Simulation summary

LDA gives a thin (110)-oriented layer of In (about 15 Å thick, with Sb for the outermost In) a D(E) averaged from about 0.2 eV below to about 0.2 eV above EF of 0.583 states/eV per atom. HSE06 predicts that an ordered AlAs0.8Sb0.2(11-20) slab [No. 160] (6.1 Å film) (remark: doubtful: the step to a band edge, which was taken from another method's bands, may not hold here) has a calculated E_gap of 0.63 eV. PBE+D3(BJ) predicts that Ge(As) in Zr2AlAsTe2 [No. 115] (12.5% Ge) has a D(E) averaged from about 0.4 eV below to about 0.4 eV above EF of 0.270 states/eV per atom. PBEsol gives Nb substituting for Zr in C15 ZrV2 [Fd-3m] (1 in 8) an energy of substitution of -0.21 eV. revPBE predicts that InZnSiN3 [No. 9] has a hole effective mass mh* harmonically averaged over directions of 0.826 m_0. PBEsol gives Ru(Co) in TaMoCo4 [No. 216] (1 in 16) a D(E) averaged from about 0.4 eV below to about 0.4 eV above EF of 1.589 states/eV per atom. PET-OMAD-S (machine-learned potential) gives Ga3AsSb2 [P3m1] an atomic volume of 26.6 Å^3/atom. PET-MAD-S 1.6 (machine-learned potential) predicts that a neutral K-on-Rb antisite defect in rhombohedral KRbSn2O3 [R-3m] (pure-element reservoirs, 28-atom supercell) has an E_form of -0.04 eV.